DFT results

scalar-relativistic CCSD(T) gives an isolated pair of neutral S and Ge atoms (lowest electronic state found, relative to the separate atoms) (remark: not checked against measurements) an interatomic potential energy U(r) at r = 1.1 Å of 50.26 eV, an interatomic potential energy U(r) at r = 1.2 Å of 31.11 eV, an interatomic potential energy U(r) at r = 1.3 Å of 17.85 eV, an interatomic potential energy U(r) at r = 1.4 Å of 8.835 eV, an interatomic potential energy U(r) at r = 1.5 Å of 2.860 eV and an interatomic potential energy U(r) at r = 1.6 Å of -0.972 eV.

scalar-relativistic MP2 gives a free pair of neutral sulfur and zinc atoms (lowest electronic state found, relative to the separate atoms) (remark: not checked against measurements) an interatomic potential energy U(r) at r = 0.2 Å of 9094.8 eV, an interatomic potential energy U(r) at r = 0.25 Å of 5679.8 eV, an interatomic potential energy U(r) at r = 0.3 Å of 3684.0 eV, an interatomic potential energy U(r) at r = 0.35 Å of 2471.5 eV, an interatomic potential energy U(r) at r = 0.4 Å of 1725.3 eV and an interatomic potential energy U(r) at r = 0.45 Å of 1251.3 eV.

scalar-relativistic ωB97M-V gives an isolated pair of neutral Li and Kr atoms (lowest electronic state found, relative to the separate atoms) (remark: not checked against measurements) an interatomic potential energy U(r) at r = 2.4 Å of 0.321 eV, an interatomic potential energy U(r) at r = 2.6 Å of 0.219 eV, an interatomic potential energy U(r) at r = 2.8 Å of 0.157 eV, an interatomic potential energy U(r) at r = 3 Å of 0.115 eV and an interatomic potential energy U(r) at r = 3.25 Å of 0.079 eV.

scalar-relativistic MP2 gives a free pair of neutral calcium and technetium atoms (lowest electronic state found, relative to the separate atoms) (remark: not checked against measurements) an interatomic potential energy U(r) at r = 0.7 Å of 521.3 eV, an interatomic potential energy U(r) at r = 0.8 Å of 307.1 eV, an interatomic potential energy U(r) at r = 0.9 Å of 183.4 eV, an interatomic potential energy U(r) at r = 1 Å of 113.2 eV, an interatomic potential energy U(r) at r = 1.1 Å of 71.07 eV and an interatomic potential energy U(r) at r = 1.2 Å of 44.96 eV.